DFT results

1. orthorhombic Ni-Ag-Ru compound Ni2AgRu4 in No. 44: DFT (r2SCAN) DOS within ~0.2 eV of EF 0.971 states/eV per atom
2. trigonal NbMo3CN3 in No. 156, +1.6% (0001) biaxial strain: AM05 DOS within ~0.2 eV of EF 0.356 states/eV per atom
3. hexagonal WTa2S4Se2 in No. 187, -3% (0001) biaxial strain: r²SCAN+D3(BJ) DOS within ~0.2 eV of EF 0.515 states/eV per atom, strain energy 31.41 meV per atom, mean in-plane stress σ∥ (positive = tensile) -8.587 GPa
4. monoclinic magnesium cadmium mercury selenide (MgCd2Hg2Se5) in No. 12: hybrid DFT (HSE06) DOS within ~0.2 eV of EF 0.152 states/eV per atom
5. cubic magnesium gold antimonide (MgAuSb) in No. 216, +1% (001) biaxial strain: DFT (PBEsol) DOS within ~0.2 eV of EF 0.183 states/eV per atom, Fermi-surface average of vF 7.014 10⁵ m/s, strain energy 1.184 meV per atom, mean in-plane stress σ∥ (positive = tensile) 0.808 GPa
6. tetragonal calcium silver germanide (CaAg6Ge2) in No. 123: WC DOS within ~0.2 eV of EF 0.251 states/eV per atom
7. monoclinic Ti-Pd-Ag compound TiPd2Ag4 in No. 12, uniaxially strained by +1% along [010], zero transverse strain: OFR2 DOS within ~0.2 eV of EF 0.476 states/eV per atom
8. trigonal Sn2TiSe5Te in No. 156: DFT (LDA) DOS within ~0.2 eV of EF 0.272 states/eV per atom
9. cubic Ru-Co compound Ru7Co in No. 225: WC DOS within ~0.2 eV of EF 1.071 states/eV per atom
10. monoclinic Ag-Bi compound Ag3Bi2 in No. 12, at the lattice parameters of Ag3In2: r²SCAN+SOC DOS within ~0.2 eV of EF 0.409 states/eV per atom
11. tetragonal lanthanum bismuthide (LaBi) in No. 123: N12 DOS within ~0.2 eV of EF 0.635 states/eV per atom, Voigt–Reuss–Hill shear modulus 17.42 GPa, isotropic Young's modulus in the Voigt–Reuss–Hill (VRH) scheme 47.04 GPa, C11 98.96 GPa, C12 37.14 GPa, C13 27.36 GPa
12. Na2Hg2CaBi2 in R-3m, -1% biaxial strain in the (0001) plane: DFT (PBEsol) DOS within ~0.2 eV of EF 0.360 states/eV per atom, strain energy 1.333 meV per atom, mean in-plane stress σ∥ (positive = tensile) -0.658 GPa
13. tetragonal Nb-Ni-In compound Nb2Ni2In in No. 127: DFT (r2SCAN) DOS within ~0.2 eV of EF 0.771 states/eV per atom
14. monoclinic strontium calcium phosphide (SrCaP4) in No. 5, pressurized to 2 GPa: vdW-DF3-opt1 (remark: doubtful: the k-mesh, or the interpolation on it, may be too coarse) DOS within ~0.2 eV of EF 0.273 states/eV per atom
15. Ge2S2SeTe in Pm: r²SCAN+D3(BJ) DOS within ~0.2 eV of EF 0.249 states/eV per atom
16. hexagonal Rh-Co-Ni compound Rh4Co5Ni in No. 187, +3% axial strain in the [11-20] direction: DFT (r2SCAN) DOS within ~0.2 eV of EF 0.980 states/eV per atom, spin polarisation near the Fermi level -23.40 %, largest local magnetic moment (spin contribution) 2.041 μ_B
17. cubic Hf-Fe-Rh-In compound HfFeRhIn in No. 216: DFT (PBEsol) DOS within ~0.2 eV of EF 0.226 states/eV per atom, Fermi-surface average of vF 2.815 10⁵ m/s, Voigt–Reuss–Hill shear modulus 95.40 GPa, isotropic Young's modulus in the Voigt–Reuss–Hill (VRH) scheme 245.4 GPa, C11 301.4 GPa, C12 136.0 GPa
18. rhombohedral manganese iron silicide (MnFe3Si4) in No. 146, -1.6% (0001) biaxial strain: DFT (r2SCAN) DOS within ~0.2 eV of EF 0.551 states/eV per atom, spin polarisation near the Fermi level -73.79 %, largest local magnetic moment (spin contribution) 2.054 μ_B
19. NbF4 in I4/mmm, +3% biaxial strain in the (001) plane: HISS DOS within ~0.2 eV of EF 0.305 states/eV per atom
20. orthorhombic titanium platinum germanide (TiPtGe2) in No. 26: DFT (r2SCAN) DOS within ~0.2 eV of EF 0.504 states/eV per atom
21. monoclinic Co-Ni-Cu-Al compound CoNiCu4Al4 in No. 8: WC DOS within ~0.2 eV of EF 0.535 states/eV per atom
22. tetragonal cadmium copper arsenide (CdCuAs) in No. 109: hybrid DFT (HSE06) DOS within ~0.2 eV of EF 0.234 states/eV per atom
23. orthorhombic manganese tetraboride (MnB4) in No. 58, +0.75% axial strain in the [100] direction: r²SCAN+rVV10 DOS within ~0.2 eV of EF 0.114 states/eV per atom, spin polarisation near the Fermi level -20.77 %, largest local magnetic moment (spin contribution) 0.703 μ_B
24. orthorhombic Pd-Au-Bi compound Pd5AuBi4 in No. 71, +2.25% shear deformation between [010] and [001]: rev-vdW-DF2 DOS within ~0.2 eV of EF 0.469 states/eV per atom